DFT results

DSH gives wolframite-type ScTaO4 [P2/c] a theoretical maximum gap around the Fermi energy of 7.013 eV and a theoretical occupied-unoccupied gap of 7.013 eV.
HSE06 predicts that bismuth substituting for tellurium (next to 1 Be and 3 Zn) in Be2HgZnTe4 [P3m1, No. 156] (1-in-16 replacement) has a theoretical maximum gap around the Fermi energy of 1.194 eV and a theoretical occupied-unoccupied gap of 0.000 eV.